As substituting for S (site 3 of 3) in Gd2S3 (space group Pnma) (1 in 24) was studied in HSE06 (remark: doubtful: it includes the strain energy of another functional's geometry), where its energy of substitution equals 2.84 eV.
Zn substituting for In (next to 4 Ag and 8 Ti) in Ti4AgIn3 (space group Fmmm) (1 in 12) was studied in HSE06 (remark: doubtful: it includes the strain energy of another functional's geometry), where its energy of substitution equals 0.50 eV.
The (110) surface of BaCa3Ge2 (space group Pmc21) (13.0 Å film) was studied in r2SCAN+D3(BJ)-ATM+SOC (remark: doubtful: it includes the strain energy of another functional's geometry), where its surface energy equals 0.75 J/m^2.
Within HSE06, a neutral Si-on-Ni antisite in CoNiCuSi (space group F-43m) (32-atom cell, from the pure elements) (remark: doubtful: it includes the strain energy of another functional's geometry) is found to have a defect formation enthalpy ΔH_f of 1.51 eV.
Within r2SCAN+SOC, Au6Ag5Ge (space group Immm) is found to have an electronic density of states near the Fermi level (within about 0.4 eV) of 0.301 states/eV per atom.
The (110) surface of TaCoCuAl (space group P4mm) (4.0 Å slab) was studied in PBEsol, where its surface energy equals 2.10 J/m^2.
A neutral As-on-Ga antisite (site 3 of 4) in Ga4AlAsSb4 (space group Imm2) (50-atom cell) was studied in HSE06, where its calculated maximum bandgap in the neighbourhood of the Fermi energy equals 0.391 eV and its calculated gap between the highest occupied and lowest unoccupied levels equals 0.391 eV.
Within LDA, ScURe4 (space group P63mc) (remark: doubtful: it includes the strain energy of another functional's geometry) is found to have a formation energy of -0.01 eV/atom.
Within PBEsol, a neutral Ir vacancy defect (Vac_Ir) (next to 8 Co and 4 Rh) in Ir2RhCo4Ni (space group P4/mmm) (32 atoms per supercell) is found to have an electronic density of states near the Fermi level (within about 0.4 eV) of 1.526 states/eV per atom, a DOS spin polarization near E_F of -14.94 %, a net spin magnetic moment per cell of 25.22 μ_B and a maximum site-projected spin moment of 1.429 μ_B.
Within HSE06, the (110) surface of TaWSi4 (space group P4/mmm) (11.4 Å slab) is found to have an electronic density of states near the Fermi level (within about 0.2 eV) of 0.405 states/eV per atom.
Within PET-OMat-S (machine-learned potential), KNaZnCdBiSb (space group Cm) is found to have an E_mix (ref. KNaCd2BiSb and KNaZn2BiSb, both P3m1) of 19.20 meV/atom.
The (110) surface of TaPtCuZn (space group F-43m) (4.3 Å film) was studied in HSE06, where its electronic density of states near the Fermi level (within about 0.2 eV) equals 0.531 states/eV per atom.
Within PET-MAD-S 1.6 (machine-learned potential), Ta3MoC4 (space group Pm-3m) is found to have a V/N of 10.9 Å^3/atom.
Within PBEsol, the (010) surface of KTlO (space group C2/m) (3.6 Å film) is found to have an electron affinity of 2.46 eV.
A neutral Zr vacancy defect (Vac_Zr) (next to 1 Ga, 12 Mn and 3 Zr) in Zr3Mn8Ga (space group P3m1) (36 atoms per supercell) was studied in PBEsol, where its electronic density of states near the Fermi level (within about 0.4 eV) equals 1.213 states/eV per atom and its DOS spin polarization near E_F equals 1.54 %.
Within WC, BaHfAs2 (space group P63/mmc) is found to have an electronic density of states near the Fermi level (within about 0.4 eV) of 0.201 states/eV per atom.
The (100) surface of Pt8Ag (space group I4/mmm) (15.1 Å slab) was studied in r2SCAN, where its electronic density of states near the Fermi level (within about 0.2 eV) equals 1.153 states/eV per atom.
Within r2SCAN, La2HFCl4 (space group C2/m) (remark: doubtful: it includes the strain energy of another functional's geometry) is found to have a formation energy of -2.73 eV/atom.
Within r2SCAN, the (11-20) surface of La2RuAlO6 (space group R-3) (8.3 Å film) is found to have a maximum site-projected spin moment of 0.655 μ_B.
Within PBEsol, the (101) surface of PdAg4Zn5 (space group P4/mmm) (9.1 Å slab) is found to have a surface energy of 1.33 J/m^2.
The (100) surface of MgZn2S3 (space group Cmc21) (5.8 Å slab) was studied in GW (G0W0@PBE), where its calculated lowest direct band-gap energy E_dir equals 5.260 eV.
Within WC, beta-cristobalite silica (space group I-42d) is found to have a Hill-averaged shear modulus G_H of 27.60 GPa, a Young's modulus (Voigt–Reuss–Hill average) of 62.18 GPa, a c11 of 75.03 GPa, a c12 of -25.04 GPa, a c13 of 22.61 GPa and a c33 of 84.77 GPa. When SiO2 (amorphous) is measured, the Young's modulus is 73 GPa (bulk). When SiO2 (amorphous, fused silica) is measured, the shear modulus is 31.2 GPa (listed as c44 of the isotropic solid).
Within r2SCAN, the (11-20) surface of In4GaTe3Se2 (space group R-3m) (6.3 Å slab) is found to have an electronic density of states near the Fermi level (within about 0.2 eV) of 0.234 states/eV per atom.
Within r2SCAN, ScAg3As2O7N (space group Cm) (pair in the far arrangement) (remark: doubtful: the reference from which the result counts may be unsound) is found to have an E_int of the pair (< 0 for attraction) of -0.467 eV.